Computed values

Formula	Symmetry	Case	Functional	Remark	Substitution energy [eV]
Na3MgHP2O8	P-1	Ge substituting for P, 1 in 6	DFT-PBEsol	-	5.5
monoclinic indium gallium aluminum antimonide (InGa5AlSb7)	Cm, #8	selenium-on-antimony substitution (site 4 of 7), substitution level 1/21	MACE-MPA-0 (machine-learned potential)	-	-0.4
Ag3SnSe4	I-42m	Cu substituting for Ag (site 2 of 2), 1 in 12	r2SCAN+SOC	doubtful: it includes the strain energy of another functional's geometry	-0.3
orthorhombic magnesium cadmium telluride (MgCd3Te4)	Amm2, #38	bismuth-on-tellurium substitution (next to 2 Cd and 2 Mg), substitution level 1/16	AM05	doubtful: it includes the strain energy of another functional's geometry	2.3
MgZn2-type YbOs2	-	yttrium-on-ytterbium substitution, substitution level 1/12	PET-OMat-S (machine-learned potential)	-	0.1
Sb4Te3	R-3m	Ti substituting for Sb (6-fold site), 1 in 16	PET-OMat-S (machine-learned potential)	-	-1.1
tetragonal barium iridium germanide (BaIrGe3)	I4mm, #107	arsenic-on-germanium substitution (4-fold site), substitution level 1/15	SG4	-	-0.2
NiZrGeAs	P4/nmm	Co substituting for Ni, 1 in 8	PET-OMat-S (machine-learned potential)	-	0.3
rhombohedral platinum monoboride	R-3m, #166	nickel-on-platinum substitution, substitution level 1/14	PET-OMat-S (machine-learned potential)	-	0.4
rhombohedral Mg-Rh-Al compound Mg2RhAl3	R-3m, #166	ruthenium-on-rhodium substitution, substitution level 1/4	MACE-MPA-0 (machine-learned potential)	-	0.7
tetragonal Ta-Mo compound Ta4Mo5	I4/mmm, #139	hafnium-on-tantalum substitution, substitution level 1/12	DFT-HSE06	-	0.7
chalcopyrite silver gallium selenide	-	bromine-on-selenium substitution, substitution level 1/16	PET-OMAD-S (machine-learned potential)	-	0.4
monoclinic Zr-Al-Pb compound Zr5AlPb2	C2/c, #15	gallium-on-aluminum substitution, substitution level 1/4	DFT-r2SCAN	-	-0.3
orthorhombic Sr-Fe-In compound SrFe2In3	Cmcm, #63	ruthenium-on-iron substitution, substitution level 1/8	r2SCAN+rVV10	not the ground state	-0.5
hexagonal Sc-Co-In compound Sc3Co2In4	P-6, #174	manganese-on-cobalt substitution (6-fold site), substitution level 1/6	SOGGA11	doubtful: it includes the strain energy of another functional's geometry	0.5
tetragonal In3AsSb2	P-4m2, #115	silicon-on-indium substitution (site 3 of 4), substitution level 1/12	PET-OMat-S (machine-learned potential)	-	1.0